With r2SCAN, we obtain for cubic BeBaSiO4 [P2_13] an optical dielectric constant calculated with r2SCAN of 2.83.

Calculations on rhombohedral silver hexafluoroarsenate (AgAsF6) [R-3m] with r2SCAN yield an optical dielectric constant calculated with r2SCAN of 2.34.